DFT results

When Ga2Al2Ti2CdLi (Fmm2) is calculated with r2SCAN-L (remark: doubtful: it includes the strain energy of another functional's geometry), the CdTiAlGa–LiTiAlGa mixing energy (Pmm2 endmembers as reference) is 3.672 meV/atom.
We ran r2SCAN-L on Ga4Al4Ti4CdLi3 (Fmm2) (remark: doubtful: it includes the strain energy of another functional's geometry) and found that its CdTiAlGa–LiTiAlGa mixing energy (Pmm2 endmembers as reference) is 7.927 meV/atom.